Simulation summary

compound & symmetry & case & theory & remark & result \\
\hline
hydroxylated wurtzite ZnO(10-10) with 3.0 on-top OH, 3.0 μ-OH and 3.0 H₂O per square nanometre & - & N atom (in C6H18N3Sn; bonded to 2 C and Sn; one of 2 alike) of the adsorbed product of the step O-H* + Sn(NMe2)4 → O-Sn(NMe2)3* + HNMe2, coverage 0.75 per nm² & r2SCAN ΔSCF on r2SCAN+rVV10 geometries & its lab check passed, but had no case like this; the product may have lower forms & core-level N 1s binding energy (from the vacuum level of the adsorbate-free surface, calibrated to one measured line) 402.26 eV \\
single Pb atom on free-standing monolayer 1H-MoTe₂ with one Te of the top layer substituted by O & - & - & rev-vdW-DF2 on r2SCAN+rVV10 geometries & the same calculation in r2SCAN+rVV10 missed its lab check & binding energy (at its deepest site, against the free atom, positive if bound) 1.41 eV; energy relative to an adatom on the pristine sheet (at its deepest site) -0.27 eV \\
(101)-oriented alpha-cristobalite SiO₂ with 4.9 Q3 Si-OH surface sites per nm² & - & band of the Si-O stretch of OH bonded to Hf and Si (one mode per cell) at the reacting site after the step Hf-O-H* + Ti(OMe)4 → Hf-O-Ti(OMe)3* + MeOH (earlier: HfCl4 binds at O-H and loses Cl as HCl, then H2O replaces the grafted group's Cl with OH, releasing HCl (three times)), 1.6 nm² cell & rev-vdW-DF2 & not checked against measurements; the product may have lower forms & infrared intensity (per cell, field normal to the surface) 44 km/mol \\
clean p(2×2)-reconstructed Si₀.₅Ge₀.₅(100) surface with asymmetric dimers & - & O atom (bonded to 2 Si of the surface; one of 3 alike) of reacted O3 (split into 3 × O (on Si)), coverage 0.82 per nm² & HSE06 ΔSCF on r2SCAN+rVV10 geometries & one random arrangement of the alloy; other products may be lower & core-level O 1s binding energy (from the vacuum level of the adsorbate-free surface, calibrated to one measured line) 535.94 eV \\
[TaO(OH)₃(H₂O)₂](aq) + C₉H₇NO ⇌ [Ta(C₉H₆NO)(OH)₄](aq) + 2 H₂O & - & ligand, in any protonation state: 8-hydroxyquinolinate & LC-ωPBE-D3(BJ)/SMD//B3LYP-D4 with no outer waters & not checked against measurements, and ωB97M-V/SMD's mean absolute error on binding constants is 9.3 log units & log10 of the equilibrium constant at 25 °C 10.3 \\
bare Re(0001) & - & ordered monolayer of the thiol C6H6S (R-SH → RS* + ½ H2, R = phenyl), 4.36 molecules per nm², 2 per cell & optB88-vdW on rev-vdW-DF2 geometries & not checked against measurements; noisy by about 0.05 eV & work function of the uncoated surface 5.26 eV \\
clean (0001) surface of ruthenium & - & band of the N-N stretch of NH2 bonded to N and Ru (mixed with the skeletal bend at Ru bonded to N and 9 Ru; one mode per cell) at the reacting site after the step N2H4 → NHNH2* + H* (N2H4 dissociates at a bond to H), 1.0 nm² cell & r2SCAN+rVV10 & not checked against measurements; the product may have lower forms & infrared intensity (per cell, field normal to the surface) 2.9 km/mol \\
rearranged form of bare C54-TiSi2(001), after adsorbing 5.1 O per nm² & - & reaction O(g) → O(surface), 1.57 nm² cell & r2SCAN+rVV10 & not checked against measurements; a rebuilt layer, which a real surface needn't reach & mean reaction energy (from zero up to this coverage) -7.06 eV \\
Rh(100) surface reaction (MeCp)* → cyclo[C(CH₂)CHCHCHCH]* + H* & - & - & r2SCAN+rVV10//rev-vdW-DF2 & the same calculation in rev-vdW-DF2 missed its lab check & activation barrier from the adsorbed reactant 0.30 eV \\
a-InGaZnO₄ (6.9 OH/nm²) & - & band of the O-H stretch of weakly hydrogen-bonded OH bonded to Ga (one mode per cell) at the reacting site before the step O-H* + O-AlMe2* → (O)2AlMe* + CH4 (earlier: AlMe3 monomer binds at O-H and loses Me as CH4), 1.2 nm² cell & r2SCAN+rVV10 & one small patch, and a learned potential made the glass & mean length of the stretching bonds 0.964 Å; hydrogen-bond length from H to C 2.48 Å \\
tetragonal strontium titanate & - & cobalt atom occupying a titanium lattice site, charge 0, spin 1/2, about C1 symmetry & r2SCAN on HSE06 geometries & some of the distortion may be the host's own & net spin on all the Co atoms 0.83 electrons; net spin on all the O atoms 0.18 electrons; net spin on all the Sr atoms 0.01 electrons; net spin on all the Ti atoms -0.02 electrons \\
surface reaction AlH(CH₃)₂_ad → Al(CH₃)₂_ad + H_ad on Al-terminated Al₃Ta(110) in the presence of 5.7 coadsorbed I per nm² & - & 1.4 nm² cell & r2SCAN+rVV10//rev-vdW-DF2 & this method puts whole depositions too far uphill; an adsorbed state may be short-lived & reaction energy (each species adsorbed separately) -0.43 eV \\
HZO & #7 & pair made of an aluminum atom occupying a hafnium lattice site and a tungsten atom occupying a hafnium lattice site, polar orthorhombic phase, Hf and Zr in alternate (001) planes, charge 0, spin 1/2, about C1 symmetry, nucleus: W with 7 O at 1.89 to 2.29 Å, part of the defect and with the most spin & DD-PBE0 on HSE06 geometries & - & net spin on the atom (in its Voronoi cell) 0.745 electrons \\
wurtzite GaN & P63mc & Be on Ga's site next to Si on Ga's site, charge 0, Cs symmetry & r²SCAN & - & mean distance from Si to 4 N neighbours (for the defect's Si) 1.783 Å; mean distance from Be to 3 N neighbours (for the defect's Be) 1.791 Å; net spin moment 0 μB \\
corundum (alumina) & - & pair made of a carbon atom occupying an aluminum lattice site and a calcium atom occupying an aluminum lattice site, charge -1, spin 1/2, about C1 symmetry, nucleus: O with 1 C at 1.43 Å and 3 Al at 1.91 to 2.11 Å, 1.43 Å from the atom with the most spin & r2SCAN on HSE06 geometries & - & quadrupole coupling eQVzz/h of ¹⁷O -7.49 MHz; net spin on the atom (in its Voronoi cell) 0.051 electrons \\
amorphous In-Ga-Zn-O (In:Ga:Zn = 3:2:1) & - & In atom (bonded to 6 O; 2.74 Å from the defect) at an O vacancy holding two H (charge +2; as one H on metal and a hydroxyl; the missing O was bonded to 1 In, 1 Ga and 1 Zn; nearest metals Zn at 1.9 Å, Ga at 1.9 Å, In at 2.3 Å, Ga at 3.3 Å and In at 3.7 Å) & HSE06 on r2SCAN geometries & such values missed their lab check, which had only other elements; a learned potential made the glass & quadrupole coupling C_Q of ¹¹⁵In -308 MHz \\